First-principles data

PaO(OH)₃·2H₂O [Cm], spin-paired calculation by r2SCAN+rVV10 => calculated E_gap 3.52 eV
Sr3AlP3 [P63/m] by DFT (r2SCAN) => heat of formation -1.19 eV atom⁻¹
BaCu₂TiS₄ [Pbcm] by hybrid DFT (HSE06) => calculated E_gap 2.41 eV
LiSnP [P6₃mc] by hybrid DFT (HSE06) => calculated min. direct gap 1.83 eV